Simulation summary

PBE+U predicts that Fe$_{2}$O$_{6}$Re (#136) has a total magnetic moment per atom of 0.0 μB/atom.

r²SCAN gives Co$_{2}$F$_{10}$MgZn (#5) a total magnetic moment per atom of 0.6 μB/atom.

LDA predicts that WReS3Se (P3m1) has a total magnetic moment per atom of 0.0 μB/atom.

GGA-PBEsol gives hafnium titanium niobium oxide (HfTi2NbO8) (Cmmm) a total magnetic moment per atom of 0.1 μB/atom.

GGA-PBE predicts that Ge$_{2}$Ni$_{3}$Sr (#194) has a total magnetic moment per atom of 0.0 μB/atom.

PW91 predicts that Co$_{3}$GeRuSi$_{3}$ (#146) has a total magnetic moment per atom of 0.1 μB/atom.

GGA-PBE gives CaNiO$_{6}$Si$_{2}$ (#15) (uniaxial [001] strain of +2%) a total magnetic moment per atom of 0.2 μB/atom.

TPSS gives Fe$_{2}$MnNi$_{7}$Pd$_{2}$ (#25) (+1.6% uniaxial deformation along [010], cell otherwise fixed) a total magnetic moment per atom of 1.3 μB/atom.

PBE+rVV10L predicts that Co$_{6}$MnPt (#123) (biaxially strained by +1.5% in the (100) plane, cell otherwise fixed) has a total magnetic moment per atom of 1.5 μB/atom.

revPBE gives FeSe$_{2}$TaTe$_{2}$ (#187) a total magnetic moment per atom of 0.0 μB/atom.

vdW-DF-C09 gives MnNiP$_{2}$S$_{6}$ (#5) (biaxially strained by +2.4% in the (001) plane, cell otherwise fixed) a total magnetic moment per atom of 0.3 μB/atom.

GGA-PBE gives CdFeSTe (#47) a total magnetic moment per atom of 0.0 μB/atom.

r²SCAN gives cobalt blue (Al$_{2}$CoO$_{4}$) (uniaxial [110] strain of -3.6%) a total magnetic moment per atom of 0.0 μB/atom.

AM05 gives VNbO4 (P21) (spins ferromagnetic) (remark: doubtful) a total magnetic moment per atom of 0.3 μB/atom.

vdW-DF-cx gives CoCu$_{2}$ (#139) (biaxially strained by +2% in the (110) plane, cell otherwise fixed) a total magnetic moment per atom of 0.5 μB/atom.

GGA-PBEsol predicts that InO$_{4}$V$_{2}$ (#227) (keeping the V$_{2}$AlO$_{4}$ lattice) has a total magnetic moment per atom of 0.4 μB/atom.

HSE predicts that CrLiO$_{6}$Si$_{2}$ (#15) (FM spin arrangement) has a total magnetic moment per atom of 0.3 μB/atom.

GGA-PBE gives MnRb$_{2}$Se$_{2}$ (#72) (+3.6% [010]/[100] shear strain) a total magnetic moment per atom of 1.0 μB/atom.

revTPSS gives Fe5Co3 (Im-3m) a total magnetic moment per atom of 2.3 μB/atom.

GGA-PBE gives an atomically thin sheet of S$_{4}$SnV (+1% in-plane uniaxial strain perpendicular to the shortest lattice vector) a total magnetic moment per atom of 0.1 μB/atom.

GGA-PBE predicts that Bi3Fe3S8 (R-3m) has a total magnetic moment per atom of 0.9 μB/atom.

GGA-PBEsol predicts that Co$_{3}$Fe$_{2}$Ni$_{3}$ (#69) (uniaxial [010] strain of -4.5%) has a total magnetic moment per atom of 1.5 μB/atom.

PBE+U predicts that BiClMnS$_{2}$ (#12) ((001) in-plane biaxial strain of +1%) has a total magnetic moment per atom of 1.0 μB/atom.

PBE+U gives RbVAs2O8 (R-3) a total magnetic moment per atom of 0.0 μB/atom.